Calculations on the gas-phase dissociation TaMe⁻ → Ta + CH3⁻ with ωB97M-V//ωB97X-D3(BJ) (remark: not checked against measurements; an atom's spin-orbit lowering may be too small) yield an E_diss at 0 K of 2.91 eV. Calculations on the gas-phase protolysis WH2Cp2 + HCl → WHCp2Cl + H2 with PW6B95-D3(BJ)//ωB97X-D3(BJ) (remark: the same calculation in ωB97M-V missed its lab check on activation energies) yield a singlet TS enthalpy relative to isolated reactants (T = 298 K) of 104.5 kJ mol⁻¹. With ωB97X-D3(BJ), we obtain for gaseous MoO2(OOH)Cl a μ of 2.62 D. With rev-vdW-DF2, we obtain for the reaction Al(C2H5)2* + RuCl2(CO)3* → Al(C2H5)2Cl* + RuCl(CO)3* on Al-terminated RuAl(100) (remark: this method missed its lab check; close to its periodic image, so may depend on the cell's size; no saddle, as the path falls straight to the products) an E_max(proposed path) − ΣE(separately adsorbed reactants) of 0.36 eV. With optB88-vdW//r2SCAN+rVV10, we obtain for the reaction [C2H6N]* + Mo(PhEt)2 → [C2H6N]Mo(PhEt)* + PhEt (Mo(PhEt)2 = bis(ethylbenzene)molybdenum) at a full inhibitor layer of bis(dimethylamino)dimethylsilane (bound by SiMe2(NMe2)2 → SiC4H12N* + C2H6N*; 1.1 per nm²), less one molecule per cell, on clean (100) surface of TiN (slab cell with a surface area of 1.78 nm²) (remark: not checked against measurements; a structure isn't fully relaxed; the separated products may be too high) an overall energy change of reaction from isolated reactants to isolated products of -0.72 eV. With r2SCAN+rVV10, we obtain for a 5-layer stack of InSe in AbbA BccB AbbA BccB AbbA stacking (stacking notation starts at the bottom, capitals mark anions) (remark: not checked against measurements) a zone-center conduction-band minimum (CBM) measured from the upper-surface vacuum level of -4.578 eV, a CBM weight on layer 1 from the bottom of 14 %, a CBM weight on layer 2 from the bottom of 23 %, a CBM weight on layer 3 from the bottom of 26 %, a CBM weight on layer 4 from the bottom of 23 % and a CBM weight on layer 5 from the bottom of 14 %. Calculations on YSi with an amorphous structure (melt-and-quench method) with LDA on PBEsol geometries (remark: a learned potential made the glass) yield a density of states at the Fermi level of 0.62 states/(eV atom) and an energy above the Cmcm crystal of 0.286 eV/atom. Calculations on the reaction O-H* + Hf(MeCp)2Me(OMe) → O-Hf(MeCp)2(OMe)* + CH4 (Hf(MeCp)2Me(OMe) = methoxo(methyl)bis(methylcyclopentadienyl)hafnium) on amorphous Ta2O5 with 4.7 OH per 100 Å² of surface (1.27 nm² periodic slab, gas held at 10 Pa) with transition-state theory on optB88-vdW//r2SCAN+rVV10 (remark: r2SCAN+rVV10 missed its lab check on sticking probabilities; one patch of a glass that a learned potential made; the slab has a lower form) yield a lg(k_rev/s⁻¹), T = 250 °C of -8.1 and a decadic logarithm of the reaction probability per incident molecule at 250 °C of 0.0. Calculations on La on a lattice site (La_C) in cubic diamond (carbon) with hybrid DFT (HSE06) (remark: not checked against measurements) yield a lowest stable charge state of -1 e. Calculations on anatase TiO2 co-doped with 2 La on Ti and 2 F on O sites per 8 formula units (lowest-energy configuration found, relaxed to zero stress, space group P-1, parent anatase axes with a ≤ b) with PBEsol on r2SCAN+rVV10 geometries (remark: not checked against measurements; the anatase cell is partly reconstructed) yield a mean Ti Born charge Z* parallel to a of 5.66 e, a ⟨Z*bb⟩ of Ti of 6.03 e, a mean titanium Born dynamical charge along c of 5.57 e, a mean La Born charge Z* parallel to a of 4.12 e, a ⟨Z*bb⟩ of La of 4.46 e and a mean lanthanum Born dynamical charge along c of 4.55 e. Calculations on a surface Ti atom (bonded to 8 Si, and to O of the adsorbate; level with the adsorbate-free surface's top heavy atom) beside intact adsorbed H2O on TiSi2(001) (Strukturbericht C54, clean surface) (coverage 0.64 × 10¹⁴ cm⁻²) with r2SCAN ΔSCF on r2SCAN+rVV10 geometries (remark: its lab check passed, but had no case like this; the thin slab distorts; the surface is metastable, as it has a lower form) yield a ΔBE(Ti 2p3/2) vs. the substrate peak of 0.65 eV, a Ti 2p3/2 core-level shift excluding final-state screening, relative to the same line of the substrate of 1.02 eV and a screening component of the substrate-referenced titanium 2p3/2 binding-energy shift of -0.37 eV. With optB86b-vdW, we obtain for the SnSe2/In2S3 heterobilayer with polar α-In2Se3-type In2S3 (1×1 polar layer strained to the 1×1 SnSe2 lattice, with its polarization and tetrahedrally coordinated side toward the overlayer) (remark: not checked against measurements) a computed bandgap of 0.3 eV. Calculations on the reaction O-MoOCl3* + H2O + H2O → O-MoOCl2(OH)* + HCl + H2O (co-reactant's ligand exchange; following O-H* + MoOCl4 → O-MoOCl3* + HCl; the grafted Mo is bonded to one O of the surface) on α-cristobalite SiO2(101) with 4.9 single silanols per nm² (1.63 nm² cell) with rev-vdW-DF2//r2SCAN+rVV10 (remark: not checked against measurements) yield a ΔE_coads, both molecules before reaction, negative means bound of -1.42 eV, a reaction energy after desorption of the gaseous product, relative to the separated reactants of 0.22 eV and a reaction energy for the lowest-energy site found, between separated reactants and separated products of -0.11 eV. With scalar-relativistic Hartree-Fock, we obtain for an isolated system of one neutral selenium atom and one neutral barium atom (zero of energy at infinitely separated atoms, lowest electronic state obtained) (remark: not checked against measurements) a potential energy of interaction with the atoms 1.3 Å apart of 78.28 eV, a potential energy of interaction with the atoms 1.4 Å apart of 54.37 eV, a potential energy of interaction with the atoms 1.5 Å apart of 37.74 eV, a potential energy of interaction with the atoms 1.6 Å apart of 25.95 eV, a potential energy of interaction with the atoms 1.8 Å apart of 11.81 eV and a potential energy of interaction with the atoms 2 Å apart of 4.368 eV. With HSE06-D3(BJ)//r2SCAN+rVV10, we obtain for the reaction H(g) + Cl* → HCl(g) (abstraction by a radical) at a surface Si atom at a step's edge on 4H-SiC(000-1) with bilayer-height steps and H termination away from the reaction site (H bonded to a neighbouring Si, A = 2.62 nm² per cell) (remark: not checked against measurements) an E_ads before reaction (negative = bound) of -0.05 eV, a reaction energy after desorption of the gaseous product, relative to the separated reactants of 0.39 eV, a reaction energy excluding product desorption (separated reactants to adsorbed products) of 0.18 eV and a desorption energy of the volatile product of 0.21 eV. Calculations on Gd-doped polar orthorhombic ZrO2 (Pca2₁) with Gd on 6.25% of cation sites and charge-compensating vacancies on 1.56% of O sites ((001) film, in-plane biaxial strain +1%, a single quasi-random Zr30Gd2O63 configuration) with r2SCAN+rVV10 (remark: not checked against measurements) yield a mean static k value at fixed strain of 27.2, an εzz^S (static, z along the film normal) of 31.1, an average high-frequency dielectric constant ε∞ of 4.97, a clamped static relative permittivity along a (long axis) of 21.9, an ε22^S (static) of 28.6 and a static dielectric constant along the polar c axis at fixed strain of 31.1. Calculations on Ni_i diffusion in tantalum nitride (No. 187) with DFT (r2SCAN) (remark: not checked against measurements) yield an Em in the (001) plane of 4.36 eV, an upper bound on the 3D migration barrier of 4.58 eV and a transition-state solution energy of Ni, highest saddle, vs. elemental bulk Ni of 10.98 eV. Calculations on Cl atom transfer from adsorbed SiH3Cl to the Si-terminated NiSi2(111) surface, leaving SiH3* with rev-vdW-DF2 yield a dTS(Si-Cl), breaking bond of 2.26 Å, a transition-state imaginary-mode wavenumber with immobile slab atoms, sign dropped of 133 cm^-1, a q_ads(TS), net Bader charge of -0.19 e and a zero-point energy correction to the forward activation energy of -0.04 eV. Calculations on F on As's site in zinc-blende InAs (F-43m) (charge +2, F relaxed off the site, no free-carrier scattering, 1e20 defects/cm³) with HSE06 (partly with r2SCAN force constants) + T-matrix and Boltzmann transport (remark: the same calculation in r2SCAN missed its lab check on dopants that give free carriers; the defect's scattering is probably a little low) yield a κ_lat at 300 K with the defect modeled as a pure force-constant perturbation of 9.23 W/mK. With CCSD(T)//ωB97X-D3(BJ), we obtain for the dipolar dissociation (DD) channel e⁻ + NiF(OH) → F⁻ + [Ni(OH)]⁺ + e⁻ (gas phase) (remark: not checked against measurements) a thermochemical threshold at 0 K of 10.26 eV. Calculations on indium-doped silicon (Fd-3m) with a substitutional dopant concentration of 2.3×10²⁰ cm⁻³ (0.463 at.%) (periodic dopants in charge state q = 0, undoped lattice parameters from r2SCAN, w/o SOC) with DFT (r2SCAN) (remark: the same calculation in HSE06 missed its lab check) yield a hole conductivity effective mass of 0.369 m_0 and a bare free-carrier plasmon energy of 0.926 eV. Calculations on W replacing Al (W_Al) in copper dialuminide (No. 140) with PBEsol + defect scattering theory (remark: not checked against measurements) yield an isotropic average of the dilute-limit defect resistivity per at.% of 16.8 μΩ cm per at.%. Calculations on HF-induced Si–O bond scission in Si(CH3)2(OH)–OSiH3 (low-k OSG cluster model) in water (associative attack at 1 molar etchant, with 3 more water molecules included explicitly) with ωB97M-V/SMD//B3LYP-D4 (remark: this method missed its lab check; in ωB97M-V/SMD it lies below a neighboring minimum, so is no barrier from that side) yield a ΔG(separated reactants → TS2) at 25 °C (H transfer) of 71.1 kJ mol⁻¹ and a relative Gibbs energy of TS3 (Si-O scission and H transfer, 25 °C, separated reactants = 0) of 71.0 kJ mol⁻¹. With optB86b-vdW on r2SCAN geometries, we obtain for Cu_i diffusion in nickel monosilicide (No. 62) (lattice parameters b < a < c) (remark: not checked against measurements) an Em along [010] of 1.49 eV, an Em in the (100) plane of 1.64 eV, a migration energy for three-dimensional diffusion of 1.71 eV, a transition-state solution energy of Cu, highest saddle, vs. elemental bulk Cu of 3.19 eV, an E_int − E_min, with E_int for the true interstitial and E_min for the lowest-energy form, on a host site of 0.27 eV and a diffusion barrier between interstitial sites, excluding paths that rest on a host atom's site of 1.37 eV. Calculations on the CO* adlayer on β-Mo2N(001) (Mo/N termination) (lateral cell area: 1.08 nm²) with r2SCAN+rVV10//rev-vdW-DF2 (remark: not checked against measurements) yield an E_ads per adsorbate at 0.9 nm⁻² (average, negative = bound) of -2.15 eV, an E_ads per adsorbate at 3.7 nm⁻² (average, negative = bound) of -2.09 eV, an E_ads per adsorbate at 5.6 nm⁻² (average, negative = bound) of -1.93 eV, an E_ads per adsorbate at 9.3 nm⁻² (average, negative = bound) of -1.72 eV, an E_ads per adsorbate at 11.1 nm⁻² (average, negative = bound) of -1.65 eV and an E_ads per adsorbate at 12.0 nm⁻² (average, negative = bound) of -1.55 eV. Calculations on an O vacancy near the interface of HfO2 on Si(001) (0.3 Å into the amorphous HfO2 from interface 1, the upper (001) face of Si against HfO2, at a site bonded to 1 Hf + 2 Si) with DFT (r2SCAN) (remark: one site in one model; the defect moves or rebonds away from this site; a nearby site is lower; a lower structure may be missing; the same calculation in HSE06 missed its lab check) yield a U_eff (q = +1) of -0.27 eV. With DFT-LDA, we obtain for perovskite BaTiO3 (stress-free, space group R3m, pseudocubic axes a ≤ b ≤ c, single domain at 0 K and fixed strain) (remark: the same calculation in r2SCAN+rVV10 missed its lab check; seems to include a switch that may be irreversible; the cell is polar, so this may be a frozen ferroelectric's response) a differential permittivity along b averaged over fields from −1 to +1 MV/cm of 259, a polarization change ΔP along b under a field of 1 MV/cm applied in the stiffer sense of 5.69 μC cm⁻², a stored energy density at 1 MV/cm along the b axis for the stiffer field polarity of 2.58 J/cm³, a change in polarization on applying 1 MV/cm along the softer of the ±b directions of 40.07 μC cm⁻² and a volumetric capacitive energy density at 1 MV cm⁻¹ along b, for the field sign giving the larger induced polarization of 3.24 J/cm³. With PBEsol + defect scattering theory, we obtain for Al2Ca (Fd-3m) (remark: not checked against measurements; this defect holds the excess only below a site fraction of about 4e-09 at 400 °C) a Δρ0 per at.% excess Ca, Al-vacancy-compensated, dilute limit of 47.4 μΩ·cm. Calculations on C at an interstitial site near the interface between (11-20)-oriented 4H-SiC and its SiO2 overlayer (in amorphous SiO2, 4.7 Å from interface 1, coordinated by 2 O and 1 Si in charge state +2 and by 1 O and 2 Si in charge state -2) with hybrid DFT (HSE06) (remark: one site in one model; a metastable level; includes a wider rearrangement of the stack; the defect moves or rebonds away from this site; not converged with the cell's size; this method missed its lab check) yield a (+1/0) charge transition level above the VBM of amorphous SiO2 of 2.96 eV and a thermodynamic transition level (+1/0), energy below the conduction band minimum of amorphous SiO2 of 4.51 eV. Calculations on interstitial Pt in wurtzite GaN (P63mc) (charge 0, atom: N with 4 Ga at 1.86 to 1.97 Å, 3.2 Å from the defect) with PBEsol ΔSCF on r2SCAN geometries (remark: such values missed their lab check) yield a ΔBE(N 1s) vs. defect-free bulk of 0.19 eV. Calculations on the band of the symmetric Ge-H stretch of GeH3 bonded to Ge (one mode per cell) at the reacting site after the step GeH4(g) → GeH3* + H* (at neighbouring atoms of two dimers in one row (bare Ge and bare Ge)) on clean (2 × 1) Si(001) surface (A_cell = 2.4 nm²) with DFT (PBEsol) (remark: not checked against measurements; the product may have lower forms; rough, from few k-points) yield an IR intensity per cell summed over both in-plane directions of 34 km/mol. Calculations on the Ti-Ni compound Ti3Ni4 (No. 148) (after r2SCAN structural relaxation) with hybrid DFT (HSE06) yield a mean Fermi velocity vF of 2.99 ×10⁵ m/s.